DFT results

MgSnSb (P1), neutral Mg vacancy (site 1 of 2), 24-atom cell, from the pure elements / SevenNet-0 (machine-learned potential) (remark: doubtful) / formation energy: 1.39 eV
Mn5Fe2 (C2/c) / PET-OMat-S (machine-learned potential) / formation energy: -0.02 eV/atom
Pt5Ni4, (001) film, about 8 Å thick ({210} on the underlying cubic axes), with Au for the outermost Ni / PBEsol+DMFT / calculated band gap: 0.00 eV
MnNiCl6 (P-31m), neutral Cl interstitial, 24-atom cell, from the pure elements / rVV10 / formation energy: 1.12 eV